DFT results

Q: What does HSE06 without spin-orbit coupling, at 300 K give for Ba$_2$O$_6$SrU (Fm$\bar{3}$m) (carriers: electrons)?
A: The conduction-band density of states mass from HSE06 neglecting spin-orbit interaction is 47.17 mₑ.

Task: estimate the HSE06 without spin-orbit coupling, at 300 K result for Bi$_3$O$_7$Sb (Cmcm) (carriers: electrons).
Answer: conduction-band density of states mass from HSE06 neglecting spin-orbit interaction 2.83 mₑ